Simulation summary

With r2SCAN+U and HSE06, we obtain for NiCr2GeO6 (R3) a square of the largest thickness-shear coupling factor k of 1.5 %, a maximum effective transverse piezoelectric coefficient e_31,f of 0.36 C m⁻² and a highest piezoelectric harvester figure of merit of 1.4 GPa.
Calculations on ordered Cd0.2Zn0.8Se (P3m1, No. 156) with DFT-r2SCAN yield a square of the largest thickness-shear coupling factor k of 0.3 %, a maximum effective transverse piezoelectric coefficient e_31,f of 0.11 C m⁻² and a highest piezoelectric harvester figure of merit of 0.15 GPa.
Calculations on Cs3BiSe3 (P213) with r2SCAN+rVV10 and r2SCAN yield a square of the largest thickness-shear coupling factor k of 0.0 %, a maximum effective transverse piezoelectric coefficient e_31,f of 0.01 C m⁻² and a highest piezoelectric harvester figure of merit of 0 GPa.
With DFT-r2SCAN, we obtain for Al3CuSe5 (P1, No. 1) a square of the largest thickness-shear coupling factor k of 0.5 %, a maximum effective transverse piezoelectric coefficient e_31,f of 0.13 C m⁻² and a highest piezoelectric harvester figure of merit of 0.23 GPa.
Calculations on BiCd2O6As (Cmc2_1, No. 36) with DFT-r2SCAN yield a square of the largest thickness-shear coupling factor k of 4.5 %, a maximum effective transverse piezoelectric coefficient e_31,f of 0.80 C m⁻² and a highest piezoelectric harvester figure of merit of 4.1 GPa.
With r2SCAN+rVV10 and r2SCAN, we obtain for Sr4OI6 (P6_3mc, No. 186) a square of the largest thickness-shear coupling factor k of 0.1 %, a maximum effective transverse piezoelectric coefficient e_31,f of 0.03 C m⁻² and a highest piezoelectric harvester figure of merit of 0.02 GPa.
With r2SCAN+rVV10 and r2SCAN, we obtain for C6H15BrN3NaO3 (P31c) a square of the largest thickness-shear coupling factor k of 0.3 %, a maximum effective transverse piezoelectric coefficient e_31,f of 0.04 C m⁻² and a highest piezoelectric harvester figure of merit of 0.04 GPa.
Calculations on Ag2Y2Te3Se (Cm, No. 8) with r2SCAN+rVV10 and r2SCAN yield a square of the largest thickness-shear coupling factor k of 1.7 %, a maximum effective transverse piezoelectric coefficient e_31,f of 0.51 C m⁻² and a highest piezoelectric harvester figure of merit of 1.8 GPa.
Calculations on IrSi3P2 (P1, No. 1) with DFT-r2SCAN yield a square of the largest thickness-shear coupling factor k of 0.0 %, a maximum effective transverse piezoelectric coefficient e_31,f of 0.13 C m⁻² and a highest piezoelectric harvester figure of merit of 0.12 GPa.
With DFT-r2SCAN, we obtain for wurtzite GaN (P63mc) a square of the largest thickness-shear coupling factor k of 1.9 %, a maximum effective transverse piezoelectric coefficient e_31,f of 0.60 C m⁻² and a highest piezoelectric harvester figure of merit of 3.7 GPa.
With r2SCAN+U and HSE06, we obtain for MnTi3V2P6O24 (R3, No. 146) a square of the largest thickness-shear coupling factor k of 0.9 %, a maximum effective transverse piezoelectric coefficient e_31,f of 0.14 C m⁻² and a highest piezoelectric harvester figure of merit of 0.22 GPa.
Calculations on Ti3TeO8 (P1, No. 1) with DFT-r2SCAN yield a square of the largest thickness-shear coupling factor k of 5.2 %, a maximum effective transverse piezoelectric coefficient e_31,f of 0.30 C m⁻² and a highest piezoelectric harvester figure of merit of 1.6 GPa.
Calculations on SnI2O6F2 (P2_1, No. 4) with r2SCAN+rVV10 and r2SCAN yield a square of the largest thickness-shear coupling factor k of 0.8 %, a maximum effective transverse piezoelectric coefficient e_31,f of 0.17 C m⁻² and a highest piezoelectric harvester figure of merit of 0.29 GPa.
Calculations on GeVO4 (I4_1md, No. 109) with r2SCAN+U and HSE06 yield a square of the largest thickness-shear coupling factor k of 1.5 %, a maximum effective transverse piezoelectric coefficient e_31,f of 0.94 C m⁻² and a highest piezoelectric harvester figure of merit of 2.6 GPa.
With r2SCAN+U and HSE06, we obtain for MgFeV(P2O7)2 (P1) a square of the largest thickness-shear coupling factor k of 1.0 %, a maximum effective transverse piezoelectric coefficient e_31,f of 0.29 C m⁻² and a highest piezoelectric harvester figure of merit of 1.3 GPa.
Calculations on CoCaTeO6 (C2, No. 5) with r2SCAN+U and HSE06 yield a square of the largest thickness-shear coupling factor k of 1.6 %, a maximum effective transverse piezoelectric coefficient e_31,f of 0.53 C m⁻² and a highest piezoelectric harvester figure of merit of 2.5 GPa.
With DFT-r2SCAN, we obtain for Mg3CaSi4O12 (C2, No. 5) a square of the largest thickness-shear coupling factor k of 0.9 %, a maximum effective transverse piezoelectric coefficient e_31,f of 0.28 C m⁻² and a highest piezoelectric harvester figure of merit of 1.2 GPa.
Calculations on ZnCdMg2Se4 (I-42m, No. 121) with r2SCAN+rVV10 and r2SCAN yield a square of the largest thickness-shear coupling factor k of 2.1 %, a maximum effective transverse piezoelectric coefficient e_31,f of 0.21 C m⁻² and a highest piezoelectric harvester figure of merit of 0.6 GPa.
With DFT-r2SCAN, we obtain for NbBaO2N (P4mm, No. 99) a square of the largest thickness-shear coupling factor k of 20.7 %, a maximum effective transverse piezoelectric coefficient e_31,f of 2.65 C m⁻² and a highest piezoelectric harvester figure of merit of 28.3 GPa.
With r2SCAN+U and HSE06, we obtain for NbCrMnO6 (P4_2nm, No. 102) a square of the largest thickness-shear coupling factor k of 0.8 %, a maximum effective transverse piezoelectric coefficient e_31,f of 0.59 C m⁻² and a highest piezoelectric harvester figure of merit of 1.6 GPa.
With DFT-r2SCAN, we obtain for AlBiAg2S4 (Pmn2_1, No. 31) a square of the largest thickness-shear coupling factor k of 5.6 %, a maximum effective transverse piezoelectric coefficient e_31,f of 0.39 C m⁻² and a highest piezoelectric harvester figure of merit of 1.8 GPa.
With DFT-r2SCAN, we obtain for GaLuO3 (P6_3cm, No. 185) a square of the largest thickness-shear coupling factor k of 0.1 %, a maximum effective transverse piezoelectric coefficient e_31,f of 0.12 C m⁻² and a highest piezoelectric harvester figure of merit of 0.1 GPa.
Calculations on Al3AsTe3 (Cm, No. 8) with r2SCAN+rVV10 and r2SCAN yield a square of the largest thickness-shear coupling factor k of 0.7 %, a maximum effective transverse piezoelectric coefficient e_31,f of 0.13 C m⁻² and a highest piezoelectric harvester figure of merit of 0.19 GPa.
With DFT-r2SCAN, we obtain for AgZn3InS5 (P1) a square of the largest thickness-shear coupling factor k of 1.6 %, a maximum effective transverse piezoelectric coefficient e_31,f of 0.29 C m⁻² and a highest piezoelectric harvester figure of merit of 1.0 GPa.
With r2SCAN+rVV10 and r2SCAN, we obtain for AlGaAg2Te4 (I-4, No. 82) a square of the largest thickness-shear coupling factor k of 0.5 %, a maximum effective transverse piezoelectric coefficient e_31,f of 0.11 C m⁻² and a highest piezoelectric harvester figure of merit of 0.1 GPa.
Calculations on Ba2BiInS5 (Cmc21) with r2SCAN+rVV10 and r2SCAN yield a square of the largest thickness-shear coupling factor k of 1.8 %, a maximum effective transverse piezoelectric coefficient e_31,f of 0.41 C m⁻² and a highest piezoelectric harvester figure of merit of 1.2 GPa.
With DFT-r2SCAN, we obtain for shimazakiite-4O (Ca2B2O5) a square of the largest thickness-shear coupling factor k of 0.5 %, a maximum effective transverse piezoelectric coefficient e_31,f of 0.16 C m⁻² and a highest piezoelectric harvester figure of merit of 0.4 GPa.
Calculations on In2ZnSe4 (P-42m, No. 111) with r2SCAN+rVV10 and r2SCAN yield a square of the largest thickness-shear coupling factor k of 2.0 %, a maximum effective transverse piezoelectric coefficient e_31,f of 0.25 C m⁻² and a highest piezoelectric harvester figure of merit of 0.64 GPa.
Calculations on AlB12C2 (Cm, No. 8) with r2SCAN and HSE06 yield a square of the largest thickness-shear coupling factor k of 3.3 %, a maximum effective transverse piezoelectric coefficient e_31,f of 1.22 C m⁻² and a highest piezoelectric harvester figure of merit of 10.9 GPa.
With DFT-r2SCAN, we obtain for NbCu3SeS3 (R3m, No. 160) a square of the largest thickness-shear coupling factor k of 1.1 %, a maximum effective transverse piezoelectric coefficient e_31,f of 0.15 C m⁻² and a highest piezoelectric harvester figure of merit of 0.39 GPa.
Calculations on TiCa5N4F2 (Amm2, No. 38) with DFT-r2SCAN yield a square of the largest thickness-shear coupling factor k of 35.8 %, a maximum effective transverse piezoelectric coefficient e_31,f of 1.78 C m⁻² and a highest piezoelectric harvester figure of merit of 24.5 GPa.
Calculations on BeCu2SiSe4 (I-42m, No. 121) with DFT-r2SCAN yield a square of the largest thickness-shear coupling factor k of 0.6 %, a maximum effective transverse piezoelectric coefficient e_31,f of 0.16 C m⁻² and a highest piezoelectric harvester figure of merit of 0.3 GPa.